BN in F-43m, cubic, V(N)-Si(B), charge -1, spin 1/2, about C1 symmetry, nucleus: B with 3 N at 1.54 to 1.56 Å and 1 Si at 2.14 Å, with the most spin by r²SCAN on HSE06 geometries (remark: in a test radical the isotropic part was over 25% off the all-electron value) → isotropic component of the boron-11 hyperfine interaction 212 MHz, axial part b of the boron-11 hyperfine tensor (where A∥ = a + 2b) 29.6 MHz
4H-SiC in P63mc, hexagonal, Ga(Si)-B(C), 4H polytype, charge -1, spin 1/2, on the hexagonal site of Si and the quasi-cubic site of C, about Cs symmetry, nucleus: B with 3 Si at 1.91 Å and 1 Ga at 2.12 Å, part of the defect and with the most spin by DD-PBE0 on HSE06 geometries → isotropic component of the boron-11 hyperfine interaction 16.6 MHz, axial part b of the boron-11 hyperfine tensor (where A∥ = a + 2b) 26.8 MHz, nuclear quadrupole coupling constant of ¹¹B 2.44 MHz, Voronoi atomic spin population ρ 0.407 electrons